Simulation summary

HSE06-D3(BJ)//r²SCAN+rVV10 gives the ligand transfer F* + B(OCH3)3 → OCH3* + BF(OCH3)2, which hands OCH3 to a top Si atom (originally bonded to 3 O and 1 F) on α-cristobalite SiO2(101) with 4.9 F per nm² (1.63 nm² cell) (remark: r2SCAN+rVV10 missed its lab check on barriers) an activation barrier (from the adsorbed state) of 0.85 eV, a transition-state energy (relative to the separated reactants) of 0.47 eV, a reverse barrier (from the adsorbed products) of 0.78 eV and an overall barrier (largest rise from any state to a later one, desorption included) of 0.85 eV.
r²SCAN with HSE06 band edges predicts that C on O's site in ZrSiO4 (space group I41/amd) (remark: an unsure finite-size correction) has a zero phonon line (electron capture at charge +4) of 3.35 eV, a relaxation energy (electron capture at charge +4) of 1.25 eV, a mean phonon energy (electron capture at charge +4) of 119 meV, a classical barrier to nonradiative capture (electron capture at charge +4) of 0.88 eV and an emission width at 300 K (electron capture at charge +4) of 0.92 eV.
HSE06-D3(BJ)//r²SCAN+rVV10 gives the reaction Zr(Me2amd)* + 3 F* → Zr vacancy + ZrF3(Me2amd)(g) (Me2amd = N,N'-dimethylacetamidinate) at a top Zr atom (originally bonded to 6 F; already out on the surface, 6.4 Å from its lattice site) on fluorinated m-ZrO₂(1̄11), F areal density 18.0 × 10¹⁴ cm⁻² (in a rebuilt form of the surface, 1.33 nm² cell) (remark: not checked against measurements; includes a rearrangement of the surface; the surface has many rebuilt forms, and lower ones may exist; the surface is metastable, as it has a lower form) a desorption energy of the etch product of 3.03 eV.
PBEsol on rescaled r²SCAN geometries gives Br diffusing interstitially in orthorhombic TiSi₂ (space group #63) (at rest Br takes a site of Si and pushes that atom out) (remark: not checked against measurements; the lowest interstitial has a host atom off its site, which may take a high barrier to reach; the small cell strains the saddle, raising its energy; the barrier for three-dimensional diffusion is at rougher settings; one hop wasn't confirmed by a DFT saddle, so a barrier may be higher; a lower path may have been missed; reaching this path from the most stable site may cost more) a migration barrier for diffusion in three dimensions (without zero-point energy) of 1.74 eV and a migration barrier for diffusion in three dimensions (with zero-point energy from r2SCAN) of 1.75 eV.
r²SCAN gives ZrO₂:Nd (Pca2₁, 6.25% cation-site substitution, 1.56% of O sites vacant for charge balance) (clamped to the polar phase's (111) plane at -2% biaxial strain, in its own lowest orientation, one quasi-random Zr30Nd2O63 cell) (remark: not checked against measurements) a shortest edge of the pseudocubic cell of 5.085 Å, a middle edge of the pseudocubic cell of 5.119 Å and a longest edge of the pseudocubic cell of 5.263 Å.
HSE06 predicts that oxygen-vacancy–fluorine complex near the interface of an amorphous La₂O₃ film on amorphous SiO₂ (1.8 Å into the amorphous La2O3 from interface 1) (remark: one site in one model; a metastable level; the glass itself may hold the carrier; a lower electronic state wasn't relaxed; this method missed its lab check) has a transition level above valence band of amorphous La2O3 (0/-1) of 4.33 eV.
optB88-vdW//rev-vdW-DF2 gives adsorbed Si₂H₆ on tetragonal WSi₂(112) (Si termination, 8.0 Cl/nm² preadsorbed) (1.24 nm² cell) (remark: the same calculation in rev-vdW-DF2 missed its lab check on clean surfaces; the surface itself rearranges; the layer has a lower arrangement that the search missed; may include a further rebuilding of the surface) an adsorption energy (negative if bound) of -0.44 eV and a change in adsorption energy from the clean surface (positive if weaker) of 0.02 eV.
RPBE//r²SCAN+rVV10 predicts that the removal of one surface atom as GaCl3(g) on (0001) surface of GaN, three quarters of its topmost gallium atoms capped by NH₂ and the remainder by NH₃, following adsorption of 7.6 HCl per square nanometer (1.05 nm² cell) (remark: not checked against measurements; a rebuilt layer, which a real surface needn't reach; an upper bound; the polar slab has an unscreened field) has a removal energy (at the easiest site found, with any ligands taken from the surface) of 1.09 eV.
r²SCAN ΔSCF on HSE06 geometries gives an O atom (bonded to 2 Si at 1.61 to 1.65 Å with an angle of 148°; 2.2 Å from the defect's centre; 1.1 Å into the amorphous SiO2 from the Si0.5Ge0.5/SiO2 interface at the channel's upper face) at an O vacancy (charge 0; 0.1 Å into the amorphous SiO2 from the Si0.5Ge0.5/SiO2 interface at the channel's upper face) in a stack of HfO₂/SiO₂/Si₀.₅Ge₀.₅(001) (channel strained to Si) (remark: atoms' shifts narrowly missed their lab check; one small model of the interface; the alloy is an ordered stand-in) a core-level O 1s binding-energy shift (relative to the same atom without the defect) of -0.10 eV.
r²SCAN gives interstitial C next to interstitial O in 4H-SiC (space group P63mc) (4H polytype, charge -2, C1 symmetry, local vibrational mode: the 3rd highest of 4 found about its light atoms, mainly a stretch of C-O) (remark: may lie within the host's longitudinal optical band) an isotope shift of the harmonic wavenumber (¹³C in place of ¹²C at the defect's C) of -10.3 cm-1 and an isotope shift of the harmonic wavenumber (¹⁸O in place of ¹⁶O at the defect's O) of -18.5 cm-1.
HISS gives a regular Hf-O bond near the interface of amorphous HfO2 on amorphous SiO2 (model 2) (0.9 Å into the amorphous HfO2 from interface 1, total charge 0, reaction: among the atoms of Hf-O + H2, a step that breaks Hf-O and H-H and forms Hf-O, Hf-H, Hf-O and O-H) (remark: one path at one site in one model; may include a change elsewhere in the stack; the end differs between HSE06 and r2SCAN; not checked against measurements) an energy of the final state relative to the neutral site alone and H2 in the gas of 1.24 eV.
RPBE//rev-vdW-DF2 predicts that CHOH* on N(CH₃)₂-precovered Mo(110), 4.5 N(CH₃)₂ nm⁻² (1.12 nm² cell) (remark: the same calculation in rev-vdW-DF2 missed its lab check on clean surfaces; an adsorbed state may be short-lived) has a change in adsorption energy from the clean surface (positive if weaker) of 0.54 eV.
HSE06 on r²SCAN geometries predicts that an O atom (bonded to 2 Ga and 2 Zn; to 2 Ga and 1 Zn without the defect; 2.58 Å from the defect) at interstitial H (charge -1; as H on metal; nearest metals Zn at 1.6 Å, Zn at 2.2 Å, Zn at 2.4 Å, Zn at 2.8 Å and Ga at 2.8 Å) in amorphous Ga-Zn oxide (Ga:Zn = 1:1) (remark: such values missed their lab check; a learned potential made the glass; usually not the lowest form at this charge; includes a lasting rearrangement of the glass) has a quadrupole coupling C_Q of ¹⁷O of -4.81 MHz.
HISS predicts that oxygen-vacancy–nitrogen complex near the interface of an amorphous Al₂O₃ film on amorphous InGa₃Zn₂O₈ (1.1 Å into the amorphous InGa3Zn2O8 from interface 1) (remark: one site in one model; shallow levels aren't counted; the passivant doesn't stay bonded at the defect; includes a wider rearrangement of the stack; a more oxidized form may be more stable; its depth differs with its charge) has a stable charge with the Fermi level at the VBM of amorphous InGa3Zn2O8 of 5 e.
HSE06 gives As_Ga point defect in suspended monolayer GaSe (remark: a charge is only barely stable) a most stable charge with Fermi level in mid gap of 0.00 e, a highest stable charge of 2 e and a lowest stable charge of -2 e.
binary-encounter-Bethe (BEB) theory on G0W0 levels//ωB97X-D3(BJ) gives gaseous Se(SMe)2 (name: bis(methanethiolato)selenium) (remark: not checked against measurements) an electron energy at the peak of the ionization cross section of 62 eV.
r²SCAN+rVV10 gives the band of the O-H stretch of hydrogen-bonded OH bonded to two Al (the higher in wavenumber of 2 such; one mode per cell) at the reacting site before the step O-SiMe3* + TiCl4 → O-TiCl3* + SiMe3Cl (earlier: SiMe3(NMe2) binds at O-H and loses NMe2 as HNMe2) on hydroxylated α-Al2O3(0001), with 15.3 bridging OH per nm² (1.4 nm² cell) a mean length of the stretching bonds of 0.956 Å, a Cartesian force constant between the bond's two atoms (along the bond) of 50.2 eV/Å² and a hydrogen-bond length from H to C of 2.00 Å.
HSE06 predicts that N on O's site with added H near the interface of amorphous Al2O3 on amorphous InGaZnO4 (2.5 Å into the amorphous InGaZnO4 from interface 1) (remark: one site in one model; shallow levels aren't counted; the passivant doesn't stay bonded at the defect; includes a wider rearrangement of the stack; a more oxidized form may be more stable) has a stable charge with the Fermi level at the VBM of amorphous InGaZnO4 of 6 e.
HSE06 predicts that the point defect Ir_{Ti} in antiferrodistortive TiSrO₃ (net spin 3 μB at charge +2 and 2 μB at charge +1) (remark: depends on the cell's size; may include a distortion of the host itself) has a mass-weighted displacement ΔQ between the charge states (+2/+1) of 1.65 amu^½ Å and a largest displacement of an atom between the charge states (+2/+1) of 0.08 Å.
LDA predicts that Sc,V-codoped polar orthorhombic ZrO₂ (Pca2₁) with 3.12% Sc and 3.12% V on the cation sites (stress-free, one quasi-random Zr30ScVO64 cell, uniform polarization reversal with the polar and spacer layers swapping roles) (remark: not checked against measurements) has a switching barrier of 27.8 meV per formula unit, an energy of the reversed state relative to the start, with the dopants left in place of -0.8 meV per formula unit and a spontaneous polarization (half the charge switched along c) of 52.9 μC/cm².
optB88-vdW//rev-vdW-DF2 gives the step Al(CH₃)₃Cl* + Cu* -> Al(CH₃)₂Cl* + Cu(CH₃)* over Al/Cu-terminated θ CuAl₂(101) (remark: this method puts whole depositions too far uphill) a reaction energy (each species adsorbed separately) of -0.39 eV.
GGA-PBEsol predicts that the band of the antisymmetric C-H stretch of CH3 bonded to C (4 modes per cell) at the reacting site before the step O-SiH2(NEt2)* + H2O → O-SiH2(OH)* + HNEt2 (earlier: SiH2(NEt2)2 binds at O-H and loses NEt2 as HNEt2) on amorphous InGaZnO4 with 6.9 OH per nm² (1.2 nm² cell) (remark: such values missed their lab check in r2SCAN+rVV10; one small patch, and a learned potential made the glass) has a harmonic wavenumber (intensity-weighted mean) of 3032 cm-1.
r²SCAN molecular dynamics predicts that the recoil ejection of I from the surface of I-modified (100) Si (2×1 reconstruction, starting termination of one H per dimer atom, 3.4 I-for-H substitutions per nm²) (kick along the outward normal to the I atom, which has 1 I-Si bond to the surface and is outermost, 1.18 nm² cell at 0 K, one trajectory after a recoil of 4.355 eV) has a kinetic energy of the I along the normal (at 20.59 fs) of 3.71 eV, a kinetic energy of the I along the normal (at 42.59 fs) of 2.75 eV, a kinetic energy of the I along the normal (at 71.19 fs) of 1.74 eV, a kinetic energy of the I along the normal (at 106.39 fs) of 0.94 eV and a kinetic energy of the I along the normal (at 152.59 fs) of 0.59 eV.
r²SCAN+rVV10 predicts that hydroxylated monoclinic ZrO₂(001), with 7.5 bridging OH per nm², after replacing 5.6 OH per nm² by Cl (1.07 nm² cell) has a mean Bader charge (added Cl bonded to 2 Zr) of -0.69 e and a mean Cl-Zr bond length (added Cl bonded to 2 Zr) of 2.633 Å.